DFT results

We ran r2SCAN on Ca3FeN3 (P63/m) and found that its bulk modulus B_0 is 85 GPa.